Calculated properties

an adlayer of CH on Ir(111), 1.03 nm² cell by RPBE//rev-vdW-DF2 -> mean formation energy per adsorbate at 1.0 per nm², against CH4(g) and H2(g) 0.82 eV, mean formation energy per adsorbate at 3.9 per nm², against CH4(g) and H2(g) 0.92 eV, mean formation energy per adsorbate at 5.8 per nm², against CH4(g) and H2(g) 1.00 eV, mean formation energy per adsorbate at 7.8 per nm², against CH4(g) and H2(g) 1.08 eV, mean formation energy per adsorbate at 9.7 per nm², against CH4(g) and H2(g) 1.18 eV, mean formation energy per adsorbate at 11.6 per nm², against CH4(g) and H2(g) 1.31 eV
aqueous cleavage of the As-O bond of As(OH)2-OAs(OH)2 (a cluster model of the native oxide of a III-V compound of As) by water, pure water, 3 explicit water molecules added, via the associative pathway by ωB97M-V/SMD//B3LYP-D4 (remark: this method missed its lab check; no saddle was found, so a constrained structure stands in for it; in ωB97M-V/SMD it lies below a neighboring minimum, so is no barrier from that side) -> Gibbs energy at 25 °C of the second transition state, where the arsenic–oxygen bond breaks, referenced to infinitely separated reactants 82.7 kJ mol⁻¹
Fe-substituted m-phase ZrO2 (P21/c) with a Fe cation fraction of 12.5% and a compensating O-vacancy fraction of 3.12%, zero external stress, random alloy modelled by one Zr28Fe4O62 SQS by r²SCAN+rVV10 (remark: not checked against measurements) -> average high-frequency dielectric constant ε_∞ 5.06
aqueous acid–base equilibrium [CdCl2(H2O)4] ⇌ [CdCl2(OH)(H2O)2]⁻ + H⁺ + H2O by r²SCAN-D4/SMD//B3LYP-D4 with no outer waters and a literature proton hydration energy (remark: the same calculation in ωB97M-V/SMD missed its lab check; the method's mean absolute error on like measurements is 4.0 log units) -> acid dissociation exponent at 25 °C 11.4
Ta adatom on the Al termination of DO22 Al3Ta(101), unreconstructed surface, lowest-energy termination by r²SCAN + transition-state theory with r²SCAN vibrations (remark: this method missed its lab check on pure metals' adatoms; its lowest form is Ta on Al's site plus Al adatom; a lower path may exist; this ideal face wouldn't be stable in equilibrium) -> lg D_defect (D in cm²/s, 300 °C, along [010]) -16.8, log₁₀ δD (surface mass transport, cm³/s, 100 °C, along [010], stoichiometric) -34.8, log₁₀ δD (surface mass transport, cm³/s, 300 °C, along [010], stoichiometric) -26.5, log₁₀ δD (surface mass transport, cm³/s, 400 °C, along [010], stoichiometric) -24.2
zinc-blende SiGe (F-43m), Pd on Si's site, an ordered alloy, net spin 1 μB at charge +1 and 0 μB at charge 0 by HSE06 (remark: the same atoms are lower as another defect; the spin is unsure) -> generalized coordinate change ΔQ, charge states +1/0 2.46 amu^½ Å, largest atom displacement on changing charge state, +1/0 0.11 Å
scission of chemisorbed SiHCl2 into adsorbed SiHCl and adsorbed Cl on CsCl-type RuSi(110) with Ru/Si termination by harmonic transition-state theory on rev-vdW-DF2 (remark: this method missed its lab check on barriers) -> base-10 logarithm of the forward reaction rate constant in s⁻¹ at 200 °C 5.2, base-10 logarithm of the forward reaction rate constant in s⁻¹ at 300 °C 6.5, base-10 logarithm of the forward reaction rate constant in s⁻¹ at 400 °C 7.5, lg(k_rev/s⁻¹) at 300 °C, site-normalised, unit coverages 10.8
N on O's site in amorphous In-Ga-Zn oxide (In:Ga:Zn = 10:1:1), at an O site originally bonded to Ga at 1.84 Å, Ga at 1.86 Å, Zn at 1.94 Å, Fermi level at the conduction band minimum, against ½N2 and ½O2 by HSE06 (relaxed in HSE06) (remark: a learned potential made the glass; not checked against measurements, and a related check on crystals missed; one site in one model; includes a lasting rearrangement of the glass; the glass itself moved as HSE06 relaxed it) -> energy of formation for charge state 0 4.25 eV, energy of formation for charge state -1 4.21 eV
a-InGaZnO (In:Ga:Zn = 2:1:1), In atom (with a share of the trapped electrons; neighbours O at 2.09, 2.13, 2.18 and 2.41 Å; nearest metal In at 2.86 Å; 1.47 Å from the defect) at an O vacancy (charge 0; the missing O was bonded to 3 In and 1 Ga; nearest metals In at 1.5 Å, In at 1.9 Å, Ga at 2.4 Å, In at 2.8 Å and Zn at 3.2 Å) by r²SCAN (remark: a learned potential made the glass; includes a lasting rearrangement of the glass) -> additional s electron count in the atom's sphere compared with its defect-free value 0.12
α-cristobalite SiO2(101) with 4.9 Q³ silanols/nm², Hf atom (in C10H18HfNO; bonded to O, N and 5 C, and to O of the surface) of the adsorbed product of the step O-Hf(C5H5)(NMe2)2* + iPrOH → O-Hf(C5H5)(NMe2)(OiPr)* + HNMe2 (earlier: HfCp(NMe2)3 binds at O-H and loses NMe2 as HNMe2), surface concentration Γ = 0.61 nm⁻² by HSE06 ΔSCF on r²SCAN+rVV10 geometries (remark: not checked against measurements; the product may have lower forms; less sure for a transition metal in a compound) -> shift in Hf 4f7/2 binding energy from that of Hf bound to 3 N and 5 C in tris(dimethylamido)cyclopentadienylhafnium vapour 1.05 eV
a-InGaZnO (In:Ga:Zn = 4:1:1), O atom (bonded to 3 In and 1 Zn; 2.70 Å from the defect) at an O vacancy holding two H (charge +2; as one H on metal and a hydroxyl; the missing O was bonded to 2 In, 1 Ga and 1 Zn; nearest metals In at 1.6 Å, Ga at 2.4 Å, In at 2.5 Å, Zn at 2.8 Å and In at 3.7 Å) by r²SCAN (remark: such values missed their lab check; a learned potential made the glass) -> ¹⁷O QCC (C_Q) 3.57 MHz, η (EFG) 0.47
Si-I, complex of substitutional B and an interstitial O atom (B_Si–O_i), charge -1, C1 but nearly Cs symmetry, local vibrational mode: the 3rd highest of 5 by RPBE at r²SCAN's lattice -> harmonic frequency calculated in the 64-atom host supercell with one k-point 647 cm^-1
ordinary oxygen site in the vicinity of the interface of amorphous SiO2 on amorphous InGaZnO4, 2.2 Å into the amorphous InGaZnO4 from interface 2, total charge +1, reaction: O-H → H on another O, sought towards the channel's middle by r²SCAN (remark: one path at one site in one model; not checked against measurements) -> activation barrier in the forward direction 0.65 eV
low-density a-InGaZnO4 (ρ = 5.53 g/cm³), Zn atom (bonded to 5 O; 3.59 Å from the defect) at interstitial H (charge -1; as a hydroxyl; nearest metals In at 2.5 Å, Ga at 2.5 Å, Ga at 2.6 Å, Zn at 2.6 Å and In at 3.1 Å) by r²SCAN (remark: such values missed their lab check; a learned potential made the glass; metals trap two of the electrons, and in HSE06 such forms are almost never as stable as charge +1; includes a lasting rearrangement of the glass) -> ⁶⁷Zn quadrupolar coupling constant C_Q -23.9 MHz, η (EFG) 0.60
amorphous Al2O3 with 7.2 OH per nm², reaction Mo(cht)(CO)3 → Mo(cht)(CO)2* + CO (Mo(cht)(CO)3 = tricarbonyl(cycloheptatriene)molybdenum) at a full inhibitor layer of acetylacetone (enol) (bound by Hacac + OH* → C5H7O2* + H2O; 3.6 per nm²), 1.11 nm² cell by optB88-vdW//r²SCAN+rVV10 (remark: not checked against measurements; a surface atom is drawn up, over an unknown barrier; one patch of a glass that a learned potential made; the slab has a lower form) -> energy of the adsorbed products relative to the separated reactants 1.33 eV, net reaction energy with reactants and products at infinite separation 1.71 eV
TiN(111), with a full layer of NH in the places of the next N, band of the bend of NH bonded to three Ti (the 2nd highest in wavenumber of 3 such; 10 modes per cell), 0.9 nm² cell by PBEsol (remark: such values missed their lab check in r2SCAN+rVV10; an idealized termination; less sure, as it couples to atoms that were held) -> harmonic freq. (intensity-weighted avg.) 612 cm^-1
Se substitutional at the S site of freestanding single-layer 1T-SnS2 by rev-vdW-DF2 (remark: such values missed their lab check) -> (2+/0) charge transition level above the VBM -0.33 eV, (2+/0) charge transition level below the CBM 1.81 eV, ε(+2/0) vs. vacuum -7.27 eV
beta-Si3N4, complex of substitutional Hf on the Si site and substitutional P on the Si site (HfSi–PSi), charge -1, C1 but nearly Cs symmetry, local vibrational mode: the only one, mostly of atoms other than the defect's P, in a phonon gap by r²SCAN (remark: its lab check passed, but had no case like this; the structure may be metastable in r2SCAN) -> isotopic shift in harmonic frequency on replacing ¹⁴N with ¹⁵N at a site 1.70 Å from the defect's P -6.7 cm^-1
SiF2(ads) on NiSi(111) with Ni/Si termination by rev-vdW-DF2 (remark: this method missed its lab check; some starts fell apart, so it may be short-lived) -> adsorption energy E_ads (negative = bound) -2.09 eV, formation energy relative to HF(g), SiH4(g) and H2(g) -3.19 eV
amorphous TiO2 with 4.1 OH/nm², reaction O-[C3H9Si]* + MoCl5 → O-MoCl4* + [C3H9Si]Cl at a full inhibitor layer of (dimethylamino)trimethylsilane (bound by SiMe3(NMe2) + H* → SiC3H9* + C2H7N; 3.4 per nm²), in-plane cell area 1.46 nm², pressure of the gas 10 Pa by transition-state theory on HSE06-D3(BJ)//r²SCAN+rVV10 (remark: not checked against measurements; a surface atom is drawn up, over an unknown barrier; an unconfirmed saddle; one patch of a glass that a learned potential made; other bonds change too; with estimated vibrations) -> base-10 logarithm of the per-site net rate in s⁻¹ at 250 °C, assuming no competing reactions -4.2, base-10 logarithm of the per-site net rate in s⁻¹ at 400 °C, assuming no competing reactions -3.5, base-10 logarithm of the per-site net rate in s⁻¹ at 550 °C, assuming no competing reactions -3.1
Ge(100)-(2×1):H with one H bonded to each Ge of every dimer, band of the symmetric N-C stretch of CH3 bonded to N (mixed with the rock of CH3 bonded to N; 3 modes per cell) at the reacting site after the step Ge-H* + Hf(NMe2)4 → Ge-Hf(NMe2)3* + HNMe2, supercell cross-section 1.3 nm² by PBEsol (remark: not checked against measurements; the product may have lower forms; rough, from few k-points) -> in-plane IR intensity per cell (x + y) 320 km/mol
bare Mo(110), surface Mo atom (bonded to 10 Mo, and to Hf of the adsorbate; 0.1 Å below the adsorbate-free surface's top heavy atom) beside intact adsorbed Hf(OMe)4, coverage 0.89 per nm² by r²SCAN on r²SCAN+rVV10 geometries -> Bader charge on Mo in the ground state -0.33 e, Mo Bader charge (core-hole state, incl. hole charge) -0.79 e
tetragonal ordered Ge0.25Si0.75 (P-4m2, tetragonal), substitutional Re on the Si site (ReSi), ordered alloy, Wyckoff 1c, site NN: 4 Si, d_avg = 2.36 Å by r²SCAN with HSE06 band edges (remark: spin-orbit coupling matters here, and is left out; less sure for a partly filled d or f shell; this method missed its lab check) -> acceptor ionization energy (0/-) 0.32 eV, (0/-) charge transition level below the CBM 0.60 eV
a-HfO2/a-SiO2 capacitor with TiN(001) top and bottom electrodes and an extra 1.7 O atoms per nm², Si atom (bonded to 4 O at 1.60 to 1.68 Å; 3.1 Å into the amorphous SiO2 from the electrode's outer plane) in a stack by r²SCAN (remark: one small model of the interface) -> Bader charge on Si in the ground state 3.34 e, screening charge (electrons gained) on the core-hole atom in bands within roughly 1 eV of E_F 0.00